| crystal | space group | system | theory | remark | result |
|---|---|---|---|---|---|
| 4H-SiC | P63mc | vanadium (V, which isn't a vacancy) on Si's site, on the 2a site with 4 C neighbours at a mean 1.88 Å | G0W0 from r2SCAN + r2SCAN relaxation energies | less sure for a partly filled d or f shell; the host's gap may be too narrow; not converged with the cell's size; not checked against measurements | (+/0) CTL above the VBM 1.53 eV |
| rutile TiO₂ with 1 Ti replaced by Ba and 1 oxygen vacancy in a supercell of 16 formula units | - | most stable configuration found, fully relaxed cell, P1 symmetry, parent rutile axes a ≤ b, monodomain response at 0 K and fixed strain | r2SCAN+rVV10 with PBEsol's Born charges and ε∞ | this method missed its lab check; the rutile cell is partly reconstructed; the rutile cell can't hold a distortion that may lower it; the cell is polar, so this may be a frozen ferroelectric's response; undoped rutile TiO2 comes out much too soft | Tr(ε_static)/3 61.8; static dielectric constant ε0 in the a direction 50.2; static permittivity in the b direction 60.0; c-axis static dielectric constant 75.3 |
| a free-standing (11-20) film of 3 cation layers cut from hexagonal (P-3m1) La2O3 | - | indexed on a 3.9 × 3.9 × 6.1 Å cell, bare | r2SCAN+rVV10 | not checked against measurements | surface excess stress parallel to the cell edge of length 6.08 Å (positive values indicate tension) 0.07 N/m; surface stress σs perpendicular to the 6.08 Å cell vector (negative if compressive) 1.58 N/m; absolute value of the shear surface stress τxy with x parallel to the 6.08 Å lattice vector 0.81 N/m |
| gas-phase dissociative electron attachment e⁻ + BHMe2 → BMe2 + H⁻ | - | - | CCSD(T)//ωB97X-D3(BJ) | not checked against measurements | thermochemical reaction threshold ΔE(0 K) 3.70 eV |
| gas-phase oxygen atom transfer reaction MoOF₄ + CO → MoF₄ + CO₂ | - | - | ωB97X-D3(BJ) | - | molar reaction entropy ΔrS at T = 298 K and p = 1 bar 24.8 J/(mol K); ZPE contribution to the enthalpy of reaction 2.7 kJ mol⁻¹ |
| the gas-phase oxidative addition IrCl(CO)3 + NH3 → IrH(NH2)Cl(CO)3 | - | - | transition-state theory with Eckart tunneling on PBE0-D3(BJ)//ωB97X-D3(BJ) | the same calculation in ωB97M-V missed its lab check on rates; may be far slower at low pressure | common logarithm of the high-pressure limiting rate coefficient in cm³ molecule⁻¹ s⁻¹ at 100 °C -35.8; common logarithm of the high-pressure limiting rate coefficient in cm³ molecule⁻¹ s⁻¹ at 200 °C -31.2; common logarithm of the high-pressure limiting rate coefficient in cm³ molecule⁻¹ s⁻¹ at 300 °C -28.0; common logarithm of the high-pressure limiting rate coefficient in cm³ molecule⁻¹ s⁻¹ at 400 °C -25.8 |
| aqueous silicon–hydrogen bond oxidation in the Si(GeH₃)₂(SiH₃)–H cluster model of SiGe with HO₂⁻ as the oxidizing agent | - | stepwise oxidative pathway, 1 M etchant, 3 added explicit waters | r2SCAN-D4/SMD//B3LYP-D4 | this method missed its lab check | largest free energy barrier at 25 °C measured from the reactants or any preceding minimum 48.1 kJ mol⁻¹; base-10 logarithm of the per-bond Eyring rate in s⁻¹ at 25 °C and an etchant concentration of 1 mol L⁻¹ 4.4 |
| cyclo[C(C)CCC(C)CHCH] adsorbed on Ru(10-15) | - | - | r2SCAN+rVV10//rev-vdW-DF2 | the same calculation in rev-vdW-DF2 missed its lab check | reaction energy of formation from gaseous CH₄ and gaseous H₂ 9.90 eV |
| the gas-phase dissociation Mo(OH)3 → Mo(OH)2 + OH | - | - | CCSD(T)//ωB97X-D3(BJ) | not checked against measurements | bond dissociation energy D_0 4.45 eV |
| wurtzite GaN doped with Ti (18.8% of cation sites), charge-compensated by cation vacancies (6.25% of cation sites) | - | zero external stress, single Ga₃₆Ti₉N₄₈ SQS cell, lowest-lying free (unconstrained) switching path found, 48-f.u. cell | HSE06 on r2SCAN+rVV10 geometries | - | computed bandgap (at the transition state) 2.87 eV |
| amorphous oxide of In and Zn in the atomic ratio 1:3 | - | O atom (bonded to 1 In and 3 Zn; 3.89 Å from the defect) at interstitial H (charge -1; as a hydroxyl; nearest metals Zn at 2.2 Å, Zn at 2.4 Å, Zn at 2.4 Å, In at 2.6 Å and Zn at 2.7 Å) | HSE06 on r2SCAN geometries | such values missed their lab check; a learned potential made the glass; it may ionize in a larger cell; metals trap two of the electrons, and in HSE06 such forms are almost never as stable as charge +1; includes a lasting rearrangement of the glass | ¹⁷O quadrupole coupling constant (C_Q) -3.62 MHz |
| gaseous AlMe(iPr) | - | name: isopropyl(methyl)aluminium | B2GP-PLYP-D3(BJ)//ωB97X-D3(BJ) | - | adiabatic IP 5.99 eV |
| amorphous In-Ga-Zn oxide (In:Ga:Zn = 3:1:1) | - | In atom (bonded to 5 O; 3.17 Å from the defect) at an O vacancy holding one H (charge +1; as H on metal; the missing O was bonded to 3 In and 1 Ga; nearest metals Ga at 1.7 Å, In at 2.3 Å, In at 2.6 Å, In at 2.7 Å and In at 3.3 Å) | HSE06 on r2SCAN geometries | such values missed their lab check, which had only other elements; a learned potential made the glass | quadrupole coupling constant C_Q of ¹¹⁵In 242 MHz |
| the gas-phase dissociative electron attachment e⁻ + NiF(dmap) → NiF + dmap⁻ | - | dmap: 1-dimethylamino-2-propoxo | PBE0-D3(BJ)//ωB97X-D3(BJ) | not checked against measurements | thermochemical reaction threshold ΔE(0 K) 2.92 eV |
| GaAs | F-43m | in uniaxial strain normal to (111), lateral lattice held | r²SCAN | past the first instability in r2SCAN | true stress at 15% elongation 12.8 GPa; true stress at 16.5% elongation 12.6 GPa; true stress at 18% elongation 12.1 GPa |
| clean Mo(110) vs. amorphous SiO₂ with 4.1 OH/nm² | - | initial uptake of MoCl5 after the inhibitor butyl(dimethylamino)dimethylsilane (100 Pa; a layer with a one-molecule gap in each cell wherever it stays), precursor pressure of 10 Pa | transition-state theory on rev-vdW-DF2//r2SCAN+rVV10 (no better than guessing on published processes) | this method missed its lab check on sticking probabilities; first steps on ideal surfaces, not a film's selectivity; one patch of a glass that a learned potential made; the slab has a lower form; this approach missed its lab check on selectivity; uptake on Mo(110) is rough; uptake on SiO2 is rough | log10 of the uptake selectivity for Mo(110) over SiO₂ (ratio of rates) at 250 °C 5.9; log10 of the uptake selectivity for Mo(110) over SiO₂ (ratio of rates) at 400 °C 5.7 |
| W_Hf at the 180° domain wall on (010) in polar orthorhombic HfO₂ (space group Pca2_1) | - | opposite tetragonal-mode signs in the two domains, no polar-layer offset (locally Pbca), q = +2, defect at nonpolar parent coordinates (0, 0, 0), 106 Å² of DW per defect, DW motion with O crossing the cation plane | r2SCAN+rVV10 | not checked against measurements; uncorrected for its images' field, which can attract the wall | easier-direction activation barrier for a domain-wall step across the defect 1.578 eV; barrier to the wall stepping through the defect in the less favourable direction 1.593 eV; overall DW propagation barrier across the defect site (easier direction) 1.788 eV; overall migration barrier of the domain wall past the defect in the harder direction 1.788 eV |
| tetragonal SrTiO3 | I4/mcm | vacancy of Ti, charge -3, spin 1/2, about C1 symmetry, nucleus: O with 1 Ti at 1.94 Å and 4 Sr at 2.44 to 3.05 Å, with the most spin | HSE | this charge is never the stable one; some of the distortion may be the host's own | isotropic hyperfine interaction with the oxygen-17 nucleus -34.7 MHz; A_dip(¹⁷O) (A∥ = A_iso + 2A_dip) -109 MHz; ¹⁷O quadrupolar coupling constant CQ -12.8 MHz; ηQ 0.06; Voronoi spin population of the atom 0.722 electrons; integrated s spin density inside the atomic PAW sphere 0.010 electrons |
| the reaction BO* → B* + O* on Rh(211) | - | - | optB88-vdW//rev-vdW-DF2 | not checked against measurements | reaction energy relative to isolated adsorbed species, without coadsorbate interactions 0.95 eV |
| a free-standing (001) film of 4 cation layers cut from α-PbO2-type (Pbcn) SnO2 | - | indexed on a 4.7 × 5.7 × 5.2 Å cell, bare | r2SCAN+rVV10 | not checked against measurements; it may have no barrier to the lower form; only metastable | in-plane polar displacement of cations relative to anions at the film centre (magnitude) 0.033 Å; absolute out-of-plane polar displacement of the cations with respect to the anions at mid-film 0.001 Å |
| amorphous InGa₃Zn₂O₈ capped with amorphous HfO₂ | - | O atom (bonded to 3 Ga at 1.89 to 2.21 Å and 1 In at 2.19 Å; 6.1 Å into the amorphous InGa3Zn2O8 from the interface) in a stack | HSE06 ΔSCF | atoms' shifts narrowly missed their lab check; one small model of the interface | oxygen 1s binding energy minus its average over the interior of the amorphous InGa₃Zn₂O₈ layer 0.43 eV |
| dissociation of adsorbed HCN into CN* and H* on Si-terminated t-MoSi₂(112) (tetragonal) | - | - | rev-vdW-DF2 | - | length of the breaking C-H bond in the transition state 1.69 Å; magnitude of the TS imaginary frequency with the slab atoms held fixed 784 cm-1; q_Bader(ads) at the TS -2.03 e; ZPE difference between transition state and initial state -0.17 eV |
| gas-phase reaction Al(NEt2)3 + HF → AlF(NEt2)2 + HNEt2 | - | - | r2SCAN-D4//PBE0-D3(BJ) | not checked against measurements | reaction enthalpy change, ΔH_rxn (298 K) -111.1 kJ mol⁻¹ |
| monoclinic HfO₂ | - | Na dopant on a Hf site (NaHf), M_tot = 1 μ_B at q = 0, M_tot = 0 μ_B at q = -1, metastable state at q = 0 | HSE | from an extrapolated curve; such barriers missed their lab check, and real ones can be far lower | Marcus activation energy for electron capture by the defect in charge state 0 2.05 eV |